With r2SCAN, we obtain for a native In interstitial in orthorhombic In2Mo3O12 an interstitial indium binding energy of -1.37 eV, a relaxation volume Ω_rel of an interstitial indium atom of 15.5 Å^3 and an In-induced change in net cell magnetic moment (one atom added) of 1 μ_B. With r2SCAN+rVV10, we obtain for a native In interstitial in ordered InAs0.5P0.5 (P-4m2) (remark: sensitive to the k-mesh, may include the filling of a band) an interstitial indium binding energy of -3.24 eV. Calculations on interstitial In in Cd2TeSe (P-4m2) with r2SCAN+rVV10 yield an interstitial indium binding energy of -2.08 eV, a relaxation volume Ω_rel of an interstitial indium atom of 33.9 Å^3 and an In-induced change in net cell magnetic moment (one atom added) of 0.00 μ_B.